Simulation summary

| formula | functional | shortest bond from adsorbate B to surface Ru [Å] | B-B bond length within the adsorbate [Å] |
|---|---|---|---|
| BBB adsorbed on Ru(10-15) | rev-vdW-DF2 | 2.09 | 1.70 |